WFe4Zn in F-43m, No. 216, Fe-site Au (AuFe), 1/16 substitution by PBEsol+DMFT -> largest lasting moment of a d shell in the paramagnet 1.055 μB, largest instantaneous moment of a d shell 2.039 μB
TiCrCo2 in P4/mmm, No. 123, neutral Co monovacancy (VCo), simulation box of 32 atoms by DFT (LDA) -> density of states within about 0.4 eV of the Fermi level 0.927 states/eV per atom, spin polarisation near the Fermi level 45.96 %, net spin moment of the cell 29.12 μB, largest spin moment on one atom 2.411 μB